[r2SCAN meta-GGA] monoclinic CaCu₂V₂O₈(001) (P2₁/c): ionization potential (IP) = 5.51 eV
[r2SCAN+rVV10] rhombohedral CdGa₄As₄Se (R3m): K0 = 70 GPa